BaSrLiReO6 [F-43m, #216]; SevenNet-l3i5 (machine-learned potential) (remark: doubtful: the cell and its end members may not have kept one structure); ΔH_mix relative to Ba2LiReO6 (Fm-3m) and Sr2LiReO6 (Fm-3m): 9.021 meV/atom